DFT results

Eu2PdSi3 (space group P6/mmm) by r²SCAN -> phonon cut-off frequency ν_max 437 1/cm, first moment of the normalized phonon density of states 187 1/cm, Debye characteristic temperature from the first moment of the phonon spectrum 359 K, largest gap in the phonon spectrum 42 1/cm, phonon zero-point energy EZP 34.8 meV atom⁻¹, constant-volume specific heat capacity at 298 K 0.278 J/g·K